Formula, Symmetry, Case, Theory, Remark, Magnetization M [μB/atom]
Ni₂MnFe₂, "I4mm, no. 107", -, DFT-PBEsol, doubtful, 0.72
Li4Co3AlO8, R-3m, -, PBE+U, -, 0.00
Fe₄HfSc, "F4̄3m, no. 216", -3% (110) biaxial strain, DFT-PBEsol, -, 0.88
Ta₄Ni₂Rb₂O₁₃, "C2/m, no. 12", -, PBE+U, -, 0.19
IrZrSr₂O₆, "P4/mmm, no. 123", -, SCAN, doubtful, 0.11
Cd2MnSeTe2, Imm2, -2% biaxial strain in the (001) plane, DFT (LDA), -, 0.83
Rb2VW5O18, Cmmm, -, PBE+U, -, 0.04
NiCoTaSi₂, "I4̄m2, no. 119", in the HfCoNiSi₂ lattice, DFT-PBE, -, 0.20
FeCoC2O6, R-3, "-2.4% biaxial strain in the (0001) plane, other dimensions held", PBE+U, -, 0.70
ordered CoNiSi₀.₅Ge₀.₅, "P3m1, no. 156", -, TPSS, -, 0.11
Mn₂Pd, "P3̄m1, no. 164", -, DFT-PBE, not the ground state, 2.49
Zn₃FeGe₂O₈, "P2₁/c, no. 14", -, PBE+U, -, 0.29
Ni₆CoMn, "P4/mmm, no. 123", -, WC, -, 1.09
FeKGeO₄, "P31c, no. 159", -, DFT (r2SCAN), -, 0.00
CoCs₂Se₂, "Ibam, no. 72", +1.6% (100) biaxial strain, DFT-PBEsol, not the ground state, 0.60
CuNi₂Co, "P2/m, no. 10", under uniaxial strain of -2.4% in the [010] direction, DFT-PBE, -, 0.68
V₂PbCa₂O₈, "R3m, no. 160", -, DFT (r2SCAN), -, 0.00
CrZrSb₂, "P3̄m1, no. 164", -, PW91, not the ground state, 0.82
AuCoMg, "Amm2, no. 38", at p = 10 GPa, DFT-PBE, -, 0.45
MnCo₂Fe₃, "P3̄m1, no. 164", -, DFT-PBE, -, 2.13
Ni₂CoPd, "F4̄3m, no. 216", -, LDA (VWN), -, 0.83
GaPt₂Co₂Ge, "P6̄m2, no. 187", -, DFT-PBE, -, 0.40
PtFe₆Mn, "Cmmm, no. 65", -, PW91, -, 2.26
MnPbCl₆, "Pmma, no. 51", -, DFT (LDA), -, 0.48